DFT results

1. Ga6P5N (P31m): PBEsol Vickers hardness (empirical model) 8.574 GPa, polycrystalline longitudinal elastic wave velocity vl 6.212 km s⁻¹, speed of sound (shear waves, polycrystal) 3.580 km s⁻¹, Debye temperature (elastic) 448.8 K